{"formula": "CrIr3", "sg": "No. 221", "xc": "r2SCAN", "magnetic moment [μ_B/atom]": 0.3}
{"formula": "Co5FeTi7", "sg": "No. 8", "xc": "PBEsol", "magnetic moment [μ_B/atom]": 0.0}
{"formula": "Al2CoNi2", "case": "thin film exposing the (10-11) face, thickness t ≈ 9 Å (ordered-cell indices), In substitution at the outermost Al sites", "xc": "r2SCAN", "magnetic moment [μ_B/atom]": 0.4}
{"formula": "AlNi2Pt6", "sg": "No. 12", "case": "(001) slab, film 7.7 angstroms in thickness", "xc": "r²SCAN+rVV10", "magnetic moment [μ_B/atom]": 0.3}